optB88-vdW//rev-vdW-DF2 run on CH₃CHO on Al-terminated NiAl(100) (remark: the same calculation in rev-vdW-DF2 missed its lab check on binding energies) finished: harmonic Gibbs free energy of adsorption at 10 Pa and 200 °C = -1.21 eV, harmonic Gibbs free energy of adsorption at 10 Pa and 300 °C = -0.93 eV, harmonic Gibbs free energy of adsorption at 10 Pa and 400 °C = -0.65 eV
optB88-vdW//rev-vdW-DF2 run on Al(CH3CH(CH2)CH3)2(N(CH3)2) adsorbed on Al-terminated D023-ZrAl3(110) (remark: the same calculation in rev-vdW-DF2 missed its lab check on binding energies; some starts fell apart, so it may be short-lived) finished: harmonic Gibbs free energy of adsorption at 10 Pa and 200 °C = -0.60 eV, harmonic Gibbs free energy of adsorption at 10 Pa and 300 °C = -0.28 eV, harmonic Gibbs free energy of adsorption at 10 Pa and 400 °C = 0.03 eV
r2SCAN+rVV10//rev-vdW-DF2 run on AlH2(acac) adsorbed on Al/Ru-terminated RuAl(110), acac: acetylacetonate (remark: the same calculation in rev-vdW-DF2 missed its lab check on binding energies; the slab's lower magnetic state isn't used) finished: harmonic Gibbs free energy of adsorption at 10 Pa and 200 °C = -2.87 eV, harmonic Gibbs free energy of adsorption at 10 Pa and 300 °C = -2.59 eV, harmonic Gibbs free energy of adsorption at 10 Pa and 400 °C = -2.32 eV
rev-vdW-DF2 run on SiHF₃ adsorbate on Pt(111) (remark: this method missed its lab check on binding energies; some starts fell apart, so it may be short-lived) finished: harmonic Gibbs free energy of adsorption at 10 Pa and 200 °C = 0.88 eV, harmonic Gibbs free energy of adsorption at 10 Pa and 300 °C = 1.09 eV, harmonic Gibbs free energy of adsorption at 10 Pa and 400 °C = 1.30 eV